- CaCo2As2, slab cut parallel to the (101) plane, thickness ≈ 11 Å, indices referred to the ordered cell, Sb substituted for the outermost As: PBEsol net moment 0.01 μB/atom
- Cr3S4-type tricobalt tetraselenide: HSE03 net moment 0.17 μB/atom